Simulation summary

* Li6ZnGe2 in #187, treated as non-magnetic: DFT-r2SCAN volume 14.8 Å³/atom
* ε-GaSe: r2SCAN+rVV10 magnetic moment 0.00 μB/atom
* RbLiO in #62: DFT-PBE density 3.38 g/cm³, energy above competing phases -5 meV/atom, cohesive energy 3.21 eV/atom
* WCrRe2B2 in #42: DFT-r2SCAN bulk modulus 336 GPa
* Y2CoMnO6 in P21/c: r2SCAN+U+rVV10 formation energy -2.88 eV/atom
* Rb2CoF6 in #225: r2SCAN+U magnetic moment 0.11 μB/atom
* Cs3Ag3Bi2 in #63: r2SCAN+rVV10 magnetic moment 0.00 μB/atom
* LuOF in #129: DFT-HSE06 calculated least direct gap 6.49 eV